DFT results

Task: estimate the ωB97M-V//ωB97X-D3(BJ) result for gaseous Sb(OMe)2 (name: dimethoxoantimony).
Answer: weight of Sb-centered 5p orbitals in the relaxed anion's excess-electron orbital 92 % and r.m.s. radius of the attached electron's orbital in the geometry-optimised anion 2.0 Å

Q: What does ωB97M-V//ωB97X-D3(BJ) give for gaseous SbF (name: antimony monofluoride)?
A: The weight of Sb-centered 5p orbitals in the relaxed anion's excess-electron orbital is 94 % and the r.m.s. radius of the attached electron's orbital in the geometry-optimised anion is 2.0 Å.

Task: estimate the ωB97M-V//ωB97X-D3(BJ) result for gaseous SbCl2(SMe) (name: dichloro(methanethiolato)antimony).
Answer: weight of Sb-centered 5p orbitals in the relaxed anion's excess-electron orbital 73 %, weight of S-centered 3p orbitals in the relaxed anion's excess-electron orbital 14 %, weight of Cl-centered 3p orbitals in the relaxed anion's excess-electron orbital 11 % and r.m.s. radius of the attached electron's orbital in the geometry-optimised anion 2.0 Å

Task: estimate the ωB97M-V//ωB97X-D3(BJ) result for gaseous SbH2(tBu) (name: (tert-butyl)dihydridoantimony) (remark: the ion is at best metastable).
Answer: weight of Sb-centered 5p orbitals in the relaxed anion's excess-electron orbital 47 %, weight of H-centered 1s orbitals in the relaxed anion's excess-electron orbital 20 %, weight of C-centered 2p orbitals in the relaxed anion's excess-electron orbital 17 %, weight of C-centered 2s orbitals in the relaxed anion's excess-electron orbital 4 %, proportion of the added electron's orbital lying outside the occupied shells of the free atoms at the optimized anion geometry 8 % and r.m.s. radius of the attached electron's orbital in the geometry-optimised anion 2.4 Å

Q: What does ωB97M-V//ωB97X-D3(BJ) give for gaseous Sb(SiH3) (name: (silyl)antimony)?
A: The weight of Sb-centered 5p orbitals in the relaxed anion's excess-electron orbital is 92 %, the weight of H-centered 1s orbitals in the relaxed anion's excess-electron orbital is 5 % and the r.m.s. radius of the attached electron's orbital in the geometry-optimised anion is 2.0 Å.